According to G0W0 with the Bethe-Salpeter equation (from r2SCAN), CaHSBr (P63mc) has a calculated G0W0+BSE optical gap of 5.74 eV, a lowest G₀W₀-BSE excitation energy at Q = 0 of 5.74 eV and a calculated Eb of the optical-gap exciton of 1.02 eV.